First-principles data

DFT (PBEsol) gives VTlF₆ in R3̄m, no. 166 an elastic constant C13 of 9.23 GPa, an elastic constant C33 of 33.66 GPa, an elastic constant C44 of 4.60 GPa, a Poisson's ratio (Hill average) of 0.326, a longitudinal speed of sound in a polycrystal of 2.366 km/s and a transverse speed of sound in a polycrystal of 1.202 km/s.